First-principles data

## zinc-blende SiGe [F-43m], vanadium (V, which isn't a vacancy) on Si's site, an ordered alloy, in its lowest form at each charge
HSE results
remark: not checked against measurements
relaxation volume of the defect with charge -1, electron chemical potential at the VBM: 7.3 Å3
relaxation volume in charge state -1 with the Fermi level at the conduction band minimum: 10.1 Å3
strain derivative of the defect formation energy, dE_f/dε, for biaxial tension in the (001) plane, q = -1, EF at the VBM: -50 meV/%
strain sensitivity of the charged-state formation energy at the VBM, q = -1, uniaxial tensile stress along [110], signed per unit tensile strain: -24 meV/%

## palladium silicide [#189], Si antisite on the Pd site (Si_Pd), Pd(3g) site
PBEsol + defect scattering theory results
remark: not checked against measurements; the crystal distorts easily, so it may depend on the cell; may depend on the cell's size; may not be converged with the cell's size
Tr(Δρ0)/(3c) (c → 0): 33.0 μΩ cm per at.%

## Al-terminated Al3Ti(110) slab with Ta substituted at one Al site 1.1 Å below the surface
BEEF-vdW on rescaled rev-vdW-DF2 geometries results
remark: the same calculation in rev-vdW-DF2 missed its lab check on pure metals
E_sub (Ta replacing Al, solid Ta and Al as references): 0.66 eV
segregation energy ΔE_seg referenced to a like site 4.0 Å beneath the surface (negative values favour this site): 0.03 eV

## gas-phase dissociative ionization e⁻ + Ga(OEt)2 → Ga(OEt) + OEt⁺ (rearranged) + 2 e⁻
B2GP-PLYP-D3(BJ)//ωB97X-D3(BJ) results
remark: not checked against measurements
thermodynamic threshold energy at 0 K: 7.86 eV

## NiCl2(10-14), reaction Ni* + Cl* + HCOOH(g) → Ni(HCOO)* + HCl(g) at a top Ni atom (originally bonded to 5 Cl), 1.44 nm² cell
ωB97M-V//r2SCAN+rVV10 results
remark: not checked against measurements
reaction energy ΔE for taking up the ligand: 0.36 eV

## slab model of the monoclinic Hf0.5Zr0.5O2 (110) surface (P21/c, free-standing, 8 cation layers), interleaved Hf and Zr planes, top and bottom surfaces each with 3 H2O adsorbed per 38 Å² cell
r2SCAN+rVV10 results
remark: not checked against measurements; sensitive to the arrangement of H
avg. cation Bader charge, cation layer no. 1 from higher-vacuum-level surface: 2.69 e
avg. cation Bader charge, cation layer no. 2 from higher-vacuum-level surface: 2.67 e
avg. cation Bader charge, cation layer no. 3 from higher-vacuum-level surface: 2.67 e
avg. cation Bader charge, cation layer no. 4 from higher-vacuum-level surface: 2.67 e
avg. cation Bader charge, cation layer no. 5 from higher-vacuum-level surface: 2.67 e
avg. cation Bader charge, cation layer no. 6 from higher-vacuum-level surface: 2.66 e

## an isolated pair of neutral S and Cu atoms, lowest electronic state found, spin-unrestricted
scalar-relativistic r2SCAN results
net unpaired electron count at an internuclear distance of 0.2 Å: 1
net unpaired electron count at an internuclear distance of 0.25 Å: 1
net unpaired electron count at an internuclear distance of 0.3 Å: 3
net unpaired electron count at an internuclear distance of 0.35 Å: 1
net unpaired electron count at an internuclear distance of 0.4 Å: 1
net unpaired electron count at an internuclear distance of 0.45 Å: 1

## amorphous TiO2 with 4.1 OH per 100 Å² of surface, butanethiol adsorbed, 1.46 nm² surface unit cell
transition-state theory on rev-vdW-DF2//r2SCAN+rVV10 results
remark: not checked against measurements; one patch of a glass that a learned potential made
Arrhenius activation energy for molecular desorption (250 °C): 0.86 eV
log10[k_des,mol (s⁻¹)] at 150 °C: 7.3
log10[k_des,mol (s⁻¹)] at 250 °C: 9.3
log10[k_des,mol (s⁻¹)] at 350 °C: 10.6
log10[k_des,mol (s⁻¹)] at 450 °C: 11.5

## InGaZnO4 in the amorphous state, In atom (neighbours O at 2.09, 2.10, 2.14 and 2.45 Å; H at 1.79 Å; nearest metal Ga at 3.14 Å; 1.79 Å from the defect) at interstitial H (charge -1; as H on metal; nearest metals In at 1.8 Å, Zn at 2.0 Å, Ga at 2.9 Å, Ga at 3.0 Å and Ga at 3.2 Å)
r²SCAN results
remark: such values missed their lab check, which had only other elements; a learned potential made the glass; usually not the lowest form at this charge; includes a lasting rearrangement of the glass
nuclear quadrupole interaction constant C_Q(¹¹⁵In): -284 MHz
ηQ: 0.47

## gaseous AlBr2Cl, 10 Pa in 100 Pa of N2
unimolecular rate theory on r2SCAN-D4//PBE0-D3(BJ) results
remark: the same calculation in ωB97M-V missed its lab check on main-group rates
log₁₀ k_uni,tot (s⁻¹), upper bound for one-step decomposition at T = 100 °C: -41.9
log₁₀ k_uni,tot (s⁻¹), upper bound for one-step decomposition at T = 200 °C: -30.3
log₁₀ k_uni,tot (s⁻¹), upper bound for one-step decomposition at T = 300 °C: -22.9
log₁₀ k_uni,tot (s⁻¹), upper bound for one-step decomposition at T = 400 °C: -17.8

## amorphous In-Ga-Zn-O (In:Ga:Zn = 1:1:2), O atom (bonded to 2 In and 1 Ga; 2.74 Å from the defect) at interstitial H (charge -1; as a hydroxyl; nearest metals Zn at 2.6 Å, Zn at 2.6 Å, Ga at 2.6 Å, Ga at 2.6 Å and In at 2.9 Å)
HSE06 on r2SCAN geometries results
remark: such values missed their lab check; a learned potential made the glass; metals trap two of the electrons, and in HSE06 such forms are almost never as stable as charge +1; includes a lasting rearrangement of the glass
electric quadrupole coupling constant C_Q of the O-17 nucleus: 3.78 MHz

## bare TiN(100) surface, reaction [C4H10N]* + Ru(tmm)(CO)3 → [C4H10N]Ru(tmm)(CO)2* + CO (Ru(tmm)(CO)3 = tricarbonyl(trimethylenemethane)ruthenium) at a full inhibitor layer of butylamine (bound by BuNH2 → C4H10N* + ½ H2; 5.6 per nm²), 1.78 nm² supercell, gas pressure 10 Pa
transition-state theory on optB88-vdW//r2SCAN+rVV10 results
remark: not checked against measurements; from a constrained structure, not a true saddle; its electronic state is in doubt; with estimated vibrations
Ea(from adsorbed state, 250 °C) in the Arrhenius rate law: 3.83 eV
decadic logarithm of the rate coefficient in s⁻¹ for reaction out of the adsorbed state at 250 °C: -25.6

## B-Ta2O5 [C2/c], Cu on Ta's site, with the pure elements as reservoirs
r2SCAN with HSE06 band edges results
remark: not checked against measurements
formation energy with the Fermi level at midgap: 10.13 eV
lowest-formation-energy charge state at midgap: -3 e

## the reaction Ru(CH2CHCHCH2)* → Ru(CH2CHCHCH)* + H* on Ru(10-11)
optB88-vdW//rev-vdW-DF2 results
remark: this method puts whole depositions too far uphill
ΔE_rxn (species adsorbed separately): -0.19 eV

## two-atom system of uncharged Al and Ta in free space, most stable electronic state found, E = 0 for the dissociated atoms
scalar-relativistic PBE0 results
remark: not checked against measurements; lacks spin-orbit coupling, which matters here
E_int at R = 1.5 Å: 13.54 eV
E_int at R = 1.6 Å: 8.834 eV
E_int at R = 1.8 Å: 3.261 eV
E_int at R = 2 Å: 0.391 eV
E_int at R = 2.2 Å: -1.131 eV
E_int at R = 2.4 Å: -1.873 eV

## bare Mo(110), reaction CHO2* → CHO* + O* at a full inhibitor layer of HCOOH (bound by HCOOH → CHO2* + ½ H2; 7.2 per nm²), 1.54 nm² cell
r2SCAN+rVV10 results
remark: this method missed its lab check on layers' densities and losses
activation energy: 1.71 eV

## CHF2CHCF3⁺ (rearranged) + H + 2e⁻ channel in the electron ionization of gas-phase CF3CH2CHF2, parent molecule: 1,1,1,3,3-pentafluoropropane
ωB97M-V//ωB97X-D3(BJ) results
thermodynamic threshold energy at 0 K: 13.43 eV

## polar o-phase (Pca21) ZrO2 (111) film with 5 layers of metal ions and vacuum on both sides, polar axis [001], positive face: F⁻ added, negative face: O → F, 2 each per 46 Å²
one-shot HSE06 on r2SCAN+rVV10 orbitals and geometries results
remark: this method missed its lab check; the k-mesh can miss a band edge
E_vac − E_VBM(bulk) at the positive polar surface: 7.37 eV
ionisation potential from the bulk valence band maximum at the negatively polarised face: 7.36 eV

## amorphous In-Ga oxide (In:Ga = 2:1), Ga atom (with a share of the trapped electrons; neighbours O at 1.90, 1.91 and 1.99 Å; nearest metal In at 2.60 Å; 4.14 Å from the defect) at interstitial H (charge -1; as a hydroxyl; nearest metals In at 2.4 Å, In at 2.5 Å, In at 2.6 Å, Ga at 2.8 Å and In at 3.1 Å)
r²SCAN results
remark: a learned potential made the glass; the structure isn't a minimum in HSE06; it may ionize in a larger cell; metals trap two of the electrons, and in HSE06 such forms are almost never as stable as charge +1
sphere-projected s population difference for the same atom (defective minus defect-free): 0.13

## CuAu-ordered GaAlAs2, Be atom occupying a Ga lattice site (Be_Ga), ordered alloy
HSE06 + a hydrogenic model with r2SCAN's band mass results
remark: not checked against measurements
acceptor ionization energy (0/-): 0.04 eV
E_CBM - E(0/-): 1.81 eV

## AlN(0001), with NH2 on three in four of the top Al atoms and NH3 on the rest, carrying the product of Ru(tmm)(CO)3 → Ru(tmm)(CO)2* + CO, reaction Ru(tmm)(CO)2* + H2 → RuH(CO)2(tmm·H)* (and then RuC6H8O2 leaves to the gas), 1.00 nm² supercell, gas pressure 10 Pa
transition-state theory on rev-vdW-DF2//r2SCAN+rVV10 results
remark: not checked against measurements; an upper limit; the polar slab has an unscreened field; the precursor's own reaction is doubtful; the saddle may be that of another motion
log10 of net reaction events per site per second at 150 °C, disregarding competing reactions: -5.1
log10 of net reaction events per site per second at 250 °C, disregarding competing reactions: -3.4
log10 of net reaction events per site per second at 350 °C, disregarding competing reactions: -2.2
log10 of net reaction events per site per second at 450 °C, disregarding competing reactions: -1.3

## gaseous Ta(NtBu)H3, name: (tert-butylimido)trihydridotantalum
binary-encounter-Bethe (BEB) theory on Hartree-Fock orbitals with an ωB97M-V threshold results
remark: not checked against measurements; Hartree-Fock's electronic state may differ from DFT's
total cross section for ionization by electron impact at 70 eV: 18.5 Å²
total cross section for ionization by electron impact at 100 eV: 17.9 Å²
total cross section for ionization by electron impact at 200 eV: 14.1 Å²
total cross section for ionization by electron impact at 500 eV: 8.24 Å²
total cross section for ionization by electron impact at 1000 eV: 4.98 Å²

## tetragonal ZrO2:Sc,Ta (P42/nmc, 12.5% Sc and 12.5% Ta relative to all cations), relaxed lattice parameters and positions (zero stress), one Zr24Sc4Ta4O64 SQS, no configurational averaging
r2SCAN+rVV10 results
average Born effective charge of Sc: 4.08 e
average Born effective charge of Zr: 5.45 e
average Born effective charge of Ta: 6.18 e
average Born effective charge of O: -2.68 e

## antiparallel bilayer of GaS on H-MoTe2 with its upper layer shifted 5/6 of the cell's long diagonal from AbA AccA stacking, sites lettered from the bottom, anions in capitals, strained to a common lattice, AbA BaaB is at 1/3
r2SCAN+rVV10 results
remark: not checked against measurements
energy relative to AbA BaaB stacking: 46.98 meV per unit cell
distance from the top atomic plane of the lower layer to the bottom atomic plane of the upper layer: 3.775 Å
potential step (top vacuum minus bottom vacuum): 29.5 mV

## cobalt aluminide [#221], unsupported (100) film with a thickness of 1.84 nm, made, 13-atomic-layer slab with two Al-terminated surfaces
RPBE on rescaled PBEsol geometries results
remark: not checked against measurements
formation energy per atom relative to the bulk compound at 0 K (chemical potential of excess atoms taken from aluminum metal): 0.097 eV per atom
nominal-area surface energy γ (0 K, excess atoms at the chemical potential of bulk Al metal): 1.23 J/m2

## α-AlF3 [R-3c], La on Al's site
r2SCAN with HSE06 band edges results
remark: a further charge may be stable
highest thermodynamically stable charge state: 1 e
lowest thermodynamically stable charge state: 0.00 e

## acid dissociation [Ru(HSO4)(H2O)5]²⁺ ⇌ [Ru(SO4)(H2O)5]⁺ + H⁺ in water, ligand, in any protonation state: sulfate
PBE0-D3(BJ)/SMD//B3LYP-D4 with no outer waters and a literature proton hydration energy results
remark: the same calculation in ωB97M-V/SMD missed its lab check; the method's mean absolute error on like measurements is 4.1 log units
−log Ka at 25 °C: -9.9

## molybdenum disilicide [#139], C11b phase, under uniaxial tensile stress along [101]
r²SCAN results
remark: past the first instability in r2SCAN
energy relative to the unstrained structure at 12.5% tensile strain: 230.9 meV/atom
energy relative to the unstrained structure at 15% tensile strain: 305.5 meV/atom
energy relative to the unstrained structure at 17.5% tensile strain: 379.8 meV/atom

## α-PbO2-type TiO2 with 1 Sn substituted for Ti per 8 formula units, zero applied stress
HSE06 on r2SCAN+rVV10 geometries results
remark: the same calculation in r2SCAN+rVV10 missed its lab check; these methods wrongly put other TiO2 phases below rutile; the α-PbO2-type cell's phonons weren't tested
relative phase energy E − E(rutile): -12.3 meV per formula unit

## C substituting for Se in free-standing monolayer 1T-PtSe2
HSE results
remark: such values missed their lab check
E(+/0) - E_VBM: -0.16 eV
donor ionization energy (+/0): 2.14 eV
ε(+1/0) − E_vac: -6.30 eV

## elementary step CH3CCHCCH2* → CH3CCHCCH* + H* at the Al/Ir-terminated (110) surface of IrAl
optB88-vdW//rev-vdW-DF2 results
remark: not checked against measurements
ΔE_rxn (species adsorbed separately): -0.25 eV

## slab model of the antipolar orthorhombic Pbca HfO2 (100) surface (free-standing, 3 cation layers), 10.0 x 5.2 x 5.0 Å reference cell for hkl, uncovered surfaces
one-shot HSE06 on r2SCAN+rVV10 orbitals and geometries results
remark: not checked against measurements; it may have no barrier to the lower form; only metastable; the k-mesh can miss a band edge
ionisation potential referenced to the higher of the two faces' vacuum levels: 8.05 eV
E_vac − E_VBM at the surface with the lower E_vac: 7.80 eV
EA (higher-vacuum-level surface): 3.13 eV
electron affinity χ at the face with the lower vacuum level: 2.89 eV
calculated energy gap (counting any surface states): 4.91 eV